First-principles data

Task: estimate the RPBE//r2SCAN+rVV10 result for the reaction O-AlMe2* + H → O-AlMe* + CH4 (ligand's removal by a hydrogen atom; following O-H* + AlMe3 → O-AlMe2* + CH4; the grafted Al is bonded to one O and one OH of the surface) on SiO2(101) surface (α-cristobalite) bearing 4.9 OH/nm² as single silanols (1.63 nm² cell) (remark: not checked against measurements).
Answer: reactant adsorption energy (negative if bound) 0.06 eV, energy of reaction between isolated reactants and isolated products -1.25 eV, reaction energy ΔE, separated reactants → adsorbed products (before desorption) -1.17 eV and desorption energy of the gaseous product -0.08 eV

Task: estimate the HSE06-D3(BJ)//r2SCAN+rVV10 result for the reaction SiCl2(g) + Cl* → SiCl3* (insertion in a surface bond) at a surface Si atom on fully strained Si0.75Ge0.25(001)-(2×1) on the Si lattice, Cl-covered, in-plane strain −1.0% (2.36 nm² cell) (remark: not checked against measurements; one random arrangement of the alloy).
Answer: reactant adsorption energy (negative if bound) -0.36 eV and energy change on going from the separated reactants to the product -1.77 eV

Task: estimate the RPBE//r2SCAN+rVV10 result for the reaction GaCl3(g) → GaCl2* + Cl* (dissociative adsorption) at the two atoms of the upper terrace's last dimer (bare Si and bare Si) on otherwise H-covered Si(001)-2×1 with rebonded SB steps (4.73 nm² cell) (remark: not checked against measurements).
Answer: reactant adsorption energy (negative if bound) -0.81 eV and energy change on going from the separated reactants to the product -2.08 eV

Q: What does r2SCAN+rVV10 give for the etch step (*Ge)GeF3 + HF(g) → *GeH + GeF4(g) (HF breaking the last Ge-Ge back bond; once the site has reacted with 2 F2) on Ge(100)-(2×1):F with one F per dimer atom (1.28 nm² cell) (remark: not checked against measurements)?
A: The E_ads of the reactant (negative if bound) is -0.65 eV.

Q: What does r2SCAN+rVV10 give for the etch step *TiF2 + HF(g) → *TiF2-F + H (on 1 O) (HF splitting its H-F bond) on fluorinated rutile TiO2(110), with 5.2 terminal F and 5.2 bridging F per nm² (at a site where one Ti atom starts bonded to O at 1.86, O at 1.90, O at 1.90, O at 2.02, F at 1.97, F at 1.97 Å, 1.15 nm² cell) (remark: not checked against measurements; sensitive to the slab's thickness; the surface is metastable, as it has a lower form)?
A: The reactant adsorption energy before reaction (negative means binding) is -0.30 eV and the energy change from the separated reactants to the product is 0.43 eV.

Q: What does RPBE//r2SCAN+rVV10 give for the reaction SiHCl3(g) → SiHCl2* + Cl* (dissociative adsorption; SiHCl2 goes to the Ge atom and Cl to the Si atom) at the two atoms of one dimer (bare Ge and bare Si) on otherwise H-covered Ge(001)-2×1 (2.56 nm² cell) (remark: not checked against measurements)?
A: The reactant adsorption energy (negative if bound) is 0.38 eV and the energy change on going from the separated reactants to the product is -1.12 eV.

Q: What does HSE06-D3(BJ)//r2SCAN+rVV10 give for the reaction O-H* + SiMe3Cl → O-SiMe3* + HCl (first ligand exchange) on hydroxylated α-Al2O3 substrate, (0001) face, bridging OH site density 15.3 nm⁻² (1.37 nm² cell) (remark: not checked against measurements)?
A: The reactant adsorption energy (negative if bound) is -0.62 eV, the energy of reaction between isolated reactants and isolated products is 0.20 eV and the reaction energy at the most stable site found, from separated reactants to separated products is 0.02 eV.

Q: What does rev-vdW-DF2//r2SCAN+rVV10 give for the ligand transfer O* + TiF4 → O-TiF3* + F*, which hands F to a top Zn atom (originally bonded to 3 O) on adsorbate-free wurtzite ZnO(10-10) (1.34 nm² cell) (remark: not checked against measurements)?
A: The reactant adsorption energy before reaction (negative means binding) is -1.85 eV.